{"compound": "HfGe2", "space_group": "Cmcm", "method": "r²SCAN+SOC", "formation energy [eV per atom]": -0.48}
{"compound": "trigonal Mn3Al2Sn", "space_group": "P-3m1", "method": "HSE06", "remark": "doubtful: it relaxed to a cell whose proportions differ from the given one's by over 8%; without LO-TO splitting", "highest zone-center phonon frequency [cm⁻¹]": 263}
{"compound": "Ga5P4As", "space_group": "R3m", "method": "r2SCAN", "hole mass (harmonic mean over directions) [m_e]": 0.227}
{"compound": "wurtz-stannite AgCd2GaSe4", "method": "r²SCAN+D4", "volume [Å³ per atom]": 26.5}
{"compound": "orthorhombic Hf2MnVPt4", "space_group": "Cmmm", "method": "PBEsol", "remark": "doubtful", "formation energy [eV per atom]": -0.73}
{"compound": "orthorhombic ordered Ba0.5Sr0.5ZrO3", "space_group": "Imm2", "method": "HSE06", "remark": "without LO-TO splitting", "highest zone-center phonon frequency [cm⁻¹]": 805}
{"compound": "trigonal Rb6OTe2", "space_group": "P-3m1", "method": "SevenNet-l3i5 (machine-learned potential)", "bulk modulus [GPa]": 16}
{"compound": "tetragonal HfPb2SiO8", "space_group": "I-4m2", "system": "constrained to the HfSn2SiO8 lattice", "method": "AM05", "computed band gap [eV]": 1.54}
{"compound": "tetragonal SrZnGeS4", "space_group": "I-4", "method": "PBEsol", "hole mass (harmonic mean over directions) [m_e]": 1.434, "shear modulus (Hill average) [GPa]": 21.09, "Young's modulus (Hill average) [GPa]": 52.96, "elastic constant C11 [GPa]": 66.83, "elastic constant C12 [GPa]": 21.75}
{"compound": "orthorhombic Ga5AlAs4Sb2", "space_group": "Pmm2", "method": "HSE06", "bulk modulus [GPa]": 65}
{"compound": "rhombohedral Ga2AlB2Sb5", "space_group": "R3m", "method": "HSE06", "formation energy [eV per atom]": 0.14}
{"compound": "orthorhombic ordered Sc0.8Ga0.2N", "space_group": "Immm", "method": "OFR2", "volume [Å³ per atom]": 11.0}